Simulation summary

* H2Se adsorbed on bare monoclinic ZrO2(-111), coverage 0.75 per nm², reacted: split into SeH (on Zr) and H (on O), 1 Se-H bond opened: RPBE-D3//r2SCAN+rVV10 (remark: not checked against measurements; other products may be lower) reactive adsorption energy from the gas (negative if exothermic) -1.28 eV
* BCl3 on the clean rutile GeO2(110) surface, coverage 0.93 per nm², reacted: split into BCl2 (on O) and Cl (on Ge), 1 B-Cl bond opened: r2SCAN+rVV10 (remark: not checked against measurements; depends on the slab's thickness; other products may be lower) reactive adsorption energy from the gas (negative if exothermic) -2.04 eV
* NH2 adsorbed on α-cristobalite SiO2(101) with 4.9 OCH3 per nm², coverage 0.61 per nm², reacted: split into CH4N (with CH3 from the surface, unbound) and H (on O), 1 N-H bond opened: RPBE-D3//r2SCAN+rVV10 (remark: not checked against measurements; other products may be lower) reactive adsorption energy from the gas (negative if exothermic) -1.04 eV
* hexafluoroacetylacetone (enol) adsorbed on bare β-Si3N4(0001), coverage 0.67 per nm², reacted: split into C5HO2F6 (on N and Si) and H (on N), 1 O-H bond opened: HSE06-D3//r2SCAN+rVV10 (remark: not checked against measurements; the surface is metastable, as it has a lower form; other products may be lower) reactive adsorption energy from the gas (negative if exothermic) -8.32 eV
* MeOH adsorbed on GaN(0001), with three Cl for every four top Ga atoms, coverage 0.95 per nm², reacted: its O on 1 Ga, Cl came loose from the slab, and in the surface 6 Ga-Cl bonds opened and 2 Ga-Cl bonds formed: r2SCAN+rVV10 (remark: not checked against measurements; the slab has an unscreened polarization field; other products may be lower) reactive adsorption energy from the gas (negative if exothermic) -0.79 eV
* F2 adsorbate on a hydroxylated monoclinic HfO2(001) surface with a bridging OH coverage of 7.6 per nm², coverage 0.95 per nm², reacted: split into 2 × F (on Hf), 1 F-F bond opened: r2SCAN+rVV10 (remark: not checked against measurements; other products may be lower) reactive adsorption energy from the gas (negative if exothermic) -4.22 eV
* MoF6 on hydroxyl-covered β-Ga2O3(010), terminal OH density 5.8 nm⁻², bridging OH density 5.8 nm⁻², coverage 0.73 per nm², reacted: split into MoOF5 (with O from the surface, on Ga) and F (on Ga), 1 Mo-F bond opened: r2SCAN+rVV10 (remark: not checked against measurements; other products may be lower) reactive adsorption energy from the gas (negative if exothermic) -1.61 eV
* Ti(OiPr)4 adsorbed on Si0.5Ge0.5(100)-(2×1), with one Cl on each dimer atom, coverage 0.41 per nm², reacted: split into TiC9H21O3Cl (with Cl from the surface, unbound) and C3H7O (on Si), 1 Ti-O bond opened: rev-vdW-DF2//r2SCAN+rVV10 (remark: not checked against measurements; one random arrangement of the alloy; other products may be lower) reactive adsorption energy from the gas (negative if exothermic) -0.95 eV
* atomic N adsorbed on Ge(100)-(2×1), with one SH and one H on each dimer, and every SH on the same side of the row, coverage 0.78 per nm², reacted: NH2 (with H2 from the surface, on Ge): r2SCAN+rVV10 (remark: not checked against measurements; other products may be lower) reactive adsorption energy from the gas (negative if exothermic) -4.50 eV
* CF2 on the clean TiO2-terminated tetragonal SrTiO3(001) surface, coverage 0.83 per nm², reacted: split into CF (on O and Ti) and F (on Sr and Ti), 1 C-F bond opened: HSE06-D3//r2SCAN+rVV10 (remark: not checked against measurements; the real surface's reconstruction is left out; other products may be lower) reactive adsorption energy from the gas (negative if exothermic) -3.50 eV
* adsorbed CF2 on bare Nb(110), coverage 0.81 per nm², reacted: split into CF (on Nb) and F (on Nb), 1 C-F bond opened: rev-vdW-DF2 (remark: the same calculation in r2SCAN+rVV10 missed its lab check; other products may be lower) reactive adsorption energy from the gas (negative if exothermic) -5.35 eV
* hexafluorobutadiene adsorbed on bare MgO(100), coverage 0.71 per nm², reacted: split into C4F5 (on Mg and O) and F (on Mg), 1 C-F bond opened: RPBE-D3//r2SCAN+rVV10 (remark: not checked against measurements; other products may be lower) reactive adsorption energy from the gas (negative if exothermic) -2.61 eV